DFT results

monoclinic Ga2O3, Sn-Mg pair (Sn_Ga–Mg_Ga), in its lowest form at each charge
functional: r²SCAN
remark: not checked against measurements
P_min (q = 0), lowest principal value of the elastic dipole tensor Pij (P > 0 for expansion): 8.7 eV
intermediate eigenvalue of the elastic dipole tensor in charge state 0 (positive for lattice expansion): 10.2 eV
largest eigenvalue of the defect force-dipole tensor at charge 0 (positive when the defect expands the lattice): 11.1 eV

4H-CSi (P63mc, #186), substitutional vanadium on the Si site adjacent to substitutional Cl on the C site, in its lowest form at each charge
functional: DD-r2SCAN
remark: not checked against measurements
minimum principal component of the elastic dipole tensor, charge state +2, Fermi level at the valence band maximum (positive for expansion): 4.6 eV
intermediate principal double-force moment of the defect (elastic dipole, positive = expansive), charge +2, Fermi level at the top of the valence band: 27.9 eV
highest elastic dipole principal value for the defect with charge +2, Fermi level at the top of the valence band (expansion positive): 27.9 eV

wurtzite BeO (P63mc, #186), interstitial He atom (He_i), in the lowest form on its migration path
functional: GGA-PBEsol
remark: not checked against measurements
P_min (q = 0), lowest principal value of the elastic dipole tensor Pij (P > 0 for expansion): 5.4 eV
intermediate eigenvalue of the elastic dipole tensor in charge state 0 (positive for lattice expansion): 6.0 eV
largest eigenvalue of the defect force-dipole tensor at charge 0 (positive when the defect expands the lattice): 6.0 eV

ferroelectric orthorhombic HfO2, N-N pair (N_O–N_O), in its lowest form at each charge
functional: r²SCAN
remark: the spin is unsure; not checked against measurements
minimum principal component of the elastic dipole tensor, charge state +2, Fermi level at the valence band maximum (positive for expansion): 4.5 eV
intermediate principal double-force moment of the defect (elastic dipole, positive = expansive), charge +2, Fermi level at the top of the valence band: 8.9 eV
highest elastic dipole principal value for the defect with charge +2, Fermi level at the top of the valence band (expansion positive): 16.9 eV